With r2SCAN+rVV10, we obtain for MgAgBi (R3m) a colour CIELAB (L*) of 79, a colour CIELAB (a*) of 2, a colour CIELAB (b*) of 0.00 and a colour CIELAB (C*) of 2. With r2SCAN+U+rVV10 shifted to the HSE06 gap, we obtain for Fe2GeI8 (C2/m) a refractive index at 589 nm (at 10° from c) of 2.83, a refractive index at 589 nm (along b) of 2.69 and a refractive index at 589 nm (nearly perpendicular to the bc plane) of 3.32. Calculations on Cs2BaI4 (C2/m) with r2SCAN+rVV10 yield a quadrupole coupling size (Ba) of 28.1 MHz and a highest NQR line (Ba) of 14.1 MHz. Calculations on U2H2I3Br (P3m1) with r2SCAN+rVV10 yield a sizes of spin moments (with spin-orbit coupling, U) of 2.22 μB. With r2SCAN+rVV10, we obtain for K3BiCl6 (P21/c) an electron density of states mass of 3.3 m_e, an effective density of conduction states at 300 K of 1.5e+20 per cm³, a distance to the next conduction band of 0.00 eV, a hole mass of 7.1 m_e, a hole density of states mass of 7.5 m_e and an effective density of valence states at 300 K of 5.1e+20 per cm³. With r2SCAN+rVV10 shifted to the HSE06 gap, we obtain for Rb2OsBr2Cl4 (Fmmm) a refractive index at 589 nm (along a) of 2.18, a refractive index at 589 nm (along b) of 2.14 and a refractive index at 589 nm (along c) of 1.96. Calculations on Ra2AlAmO5 (P21) with r²SCAN yield a sizes of spin moments (with spin-orbit coupling, Am) of 5.09 μB and a net spin moment (with spin-orbit coupling) of 5.84 μB per formula unit. With r²SCAN, we obtain for BiCuO3 (P21/c) a nearest neighbours (Cu–O) of 1.80 Å and a nearest neighbours (Bi–O) of 2.19 Å.